Simulation summary

* PdCaNaH6 (space group F-43m, No. 216): isotropic Eliashberg theory in r2SCAN r2SCAN superconducting transition temperature from isotropic Eliashberg theory 6.2 K
* Li3Sc(BO3)2 (space group P1): HSE net magnetization 0.0 μB/atom
* BiAsO4 (space group I41/amd): DD-RSH-CAM with spin-orbit coupling theoretical Eg^dir − Eg (DD-RSH-CAM) 0.06 eV
* Sn2PbSe3 (space group Cmc21, No. 36): r2SCAN+rVV10, at 0 K, by one route Ps 45.9 μC/cm2
* Sn2PtPdMg (space group P3m1, No. 156): r²SCAN ρ_calc 9.45 g/cc, cohesive energy (E_coh) 4.18 eV per atom, DOS at the Fermi level 0.189 per eV per atom
* PbSr2Se3 (space group P-3m1, No. 164): r2SCAN+rVV10 V/N 30 A^3/atom
* MnLiB4 (space group Immm, No. 71): r²SCAN maximum local moment m_max 2.79 μB, saturation magnetization 0.00 T, magnitude of the spin polarisation of the Fermi-level density of states 0.0 %, E(lowest non-FM order) − E(FM) -114.6 meV per magnetic atom
* Rb2Ba4O (space group F-43m): GGA-PBE maximum local moment m_max 0.07 μB, saturation magnetization 0.03 T, magnitude of the spin polarisation of the Fermi-level density of states 15 %, E(lowest non-FM order) − E(FM) 13 meV per magnetic atom
* InTe2 (space group P-3m1, No. 164): r2SCAN+rVV10, for the best-conducting or the mean polarisation first plasmon energy Ep (best-conducting or mean polarisation) 15.31 eV
* cubic NbBaO3: linear response in r2SCAN electron-phonon coupling constant λ (r2SCAN) 0.20
* Pb2YPdO6 (space group Cmmm): r²SCAN ρ_calc 8.13 g/cc, energy above the convex hull of competing phases 103 meV/atom, cohesive energy (E_coh) 4.70 eV per atom, DOS at the Fermi level 0.19 per eV per atom
* Au2Ba3 (space group P4/mbm, No. 127): isotropic Eliashberg theory in r2SCAN r2SCAN superconducting transition temperature from isotropic Eliashberg theory 0.0 K
* MgZr3Fe8 (space group R3m): r²SCAN formation energy -0.1 eV per atom
* Rb2ScReO6 (space group Fm-3m): r²SCAN low-frequency dielectric constant 80
* Li2ZnCl4 (space group Pmn21): r2SCAN+rVV10 theoretical electronic band gap 5.5 eV
* Ir2SrGe2 (space group I4/mmm, No. 139): GGA-PBEsol net magnetization 0.0 μB/atom
* ZnCuTeI (space group P3m1, No. 156): HSE V/N 29 A^3/atom
* GaCdSbTe (space group R3m, No. 160): r2SCAN+rVV10 net magnetization 0.0 μB/atom
* Zn2Ba (space group P6/mmm, No. 191): r2SCAN, from the optical spectrum free-carrier plasma energy 4.72 eV
* BiHg2Ba (space group Fm-3m, No. 225): r2SCAN+rVV10 formation energy -0.6 eV per atom
* RuMg2H6 (space group C2/m, No. 12): HSE theoretical minimum direct band gap 4.57 eV
* InNiMg3La (space group Cmcm, No. 63): r²SCAN formation energy -0.3 eV per atom
* chalcopyrite GaLiTe2 (space group I-42d, No. 122): r²SCAN lowest direct bandgap of the r²SCAN bands used as model input 2.25 eV [experimental value: band gap 2.31 eV (chalcopyrite)]
* PaPtP (space group P3m1): r²SCAN net magnetization 0.0 μB/atom